{"compound": "CsAcS2", "space_group": "R3m", "system": "(11-20) surface, 8.8 Å film", "method": "r2SCAN+rVV10", "electron affinity (EA) [eV]": 1.41}
{"compound": "barium magnesium tetrafluoride", "system": "(010) surface slab, thickness: approx. 7 Å", "method": "HISS", "electron affinity (EA) [eV]": 0.96}
{"compound": "CdMn2Br6", "system": "two-dimensional structure", "method": "HISS", "electron affinity (EA) [eV]": 3.08}
{"compound": "trigonal RbK3Na2As2", "space_group": "P3m1, No. 156", "system": "(11-20) facet, d_slab = 13.3 Å", "method": "HISS", "electron affinity (EA) [eV]": 2.38}
{"compound": "yttrium(III) bromide", "system": "neutral Br on the Y site (BrY) in a sheet, 32-atom supercell", "method": "HSEsol", "electron affinity (EA) [eV]": 6.83}
{"compound": "tetragonal ordered HgSe0.5Te0.5", "space_group": "I-42d, No. 122", "system": "(110) facet, d_slab = 4.5 Å", "method": "HSEsol", "electron affinity (EA) [eV]": 3.81}
{"compound": "rhombohedral vanadium(IV) telluride", "space_group": "R3m, No. 160", "system": "two-dimensional structure, layer number N = 1", "method": "r2SCAN+D3(BJ)", "electron affinity (EA) [eV]": 4.92}
{"compound": "lithium azide (LiN3)", "space_group": "C2/m", "system": "(010) surface, 6.6 Å film", "method": "r2SCAN", "electron affinity (EA) [eV]": 1.71}